Computed values

Calculations on H_i in Y3CuGeS7 [P6_3, #173] (in the growth that favours it most) with r2SCAN with HSE06 band edges yield a defect formation energy ΔH_D,q (q = +1, E_F = E_V) of 0.51 eV and a defect formation energy ΔH_D,q (q = -1, E_F = E_V) of 3.55 eV.
Calculations on the (010) surface of MnSb2Te4 [C2/m] (ending in MnSb2Te4 over MnSb2Te4, from the bulk band edges) with r2SCAN+rVV10 yield an electron affinity χ of 4.2 eV.